Calculated properties

MACE-MPA-0 (machine-learned potential) gives rhombohedral TiSi5N8 (R-3m, no. 166) a volume per atom of 8.9 Å³/atom.

r2SCANh predicts that monoclinic ordered Hf0.75Ti0.25O2 (P2/m, no. 10) (at 3 GPa) has a calculated band gap Eg of 3.61 eV.

AM05 gives rhombohedral BaTiO3 (R3m) (+2% biaxial strain in the (0001) plane) a mh* (harmonic average over directions) of 1.361 m_e, a ΔE vs. the undeformed cell of 8.700 meV per atom and an average of the two in-plane principal stresses (tension taken as positive) of 5.404 GPa.

GW (G0W0@PBE) predicts that orthorhombic silicon diselenide (SiSe2) (Ibam, no. 72) ((100)-plane biaxial strain: +1.5%) has a calculated band gap Eg of 2.88 eV. Experiment gives unstrained SiSe2 (phase not stated) a band gap of 2.4 eV.

r2SCAN meta-GGA predicts that trigonal In2NP (P-3m1, no. 164) has a volumetric mass density of 6.794 g/cm³, an average nearest-neighbor distance of 2.498 angstrom, a unit-cell edge length a of 3.436 angstrom, a c lattice constant of 6.565 angstrom and a ⟨dNN⟩ (In site, 3-fold coordination) of 2.413 angstrom.

DFT (PBEsol) predicts that PtPdSi2 (Pmc21) (-2% uniaxial strain along [001]) has a volume per atom of 14.7 Å³/atom.

DFT (PBEsol) gives monoclinic SnSi5Ge6 (C2, no. 5) ((010)-plane biaxial strain: +2%) a unit-cell edge length a of 12.83 angstrom, a length of lattice vector b of 5.535 angstrom, a c lattice constant of 8.131 angstrom, a volumetric mass density of 4.213 g/cm³, an average nearest-neighbor distance of 2.432 angstrom and a minimum distance from Si to its nearest neighbors of 2.410 angstrom.

DFT (PBEsol) predicts that tetragonal In4P2AsSb (P-4m2, no. 115) (at 4 GPa) has a unit-cell edge length a of 4.224 angstrom, a c lattice constant of 11.91 angstrom, a volumetric mass density of 5.611 g/cm³, an average nearest-neighbor distance of 2.556 angstrom, a minimum distance from Sb to its nearest neighbors of 2.713 angstrom and a maximum distance from Sb to its first-shell neighbors of 2.713 angstrom.